Q: What does DFT (r2SCAN) give for TiMoB4 in P6/mmm (partner: sapphire(0001), face: (0 0 1))?
A: The interfacial work of adhesion to the α-alumina (0001) surface, computed with r2SCAN is 1.09 J/m² and the wetting ratio on sapphire(0001) (r2SCAN) is 0.16.